DFT results

monoclinic Fe-Co-Pt compound Fe3CoPt8 (space group P2/m)
functional: EAM (force field)
remark: not the ground state
frequency of the lowest Γ-point optical mode (negative values denote imaginary frequencies): 56.14 cm⁻¹

trigonal ordered Ga0.5Al0.5N (space group P3m1), under biaxial strain of +4.5% in the (0001) plane, other dimensions fixed
functional: GLLB-SC
electron effective mass m*: 0.23 m0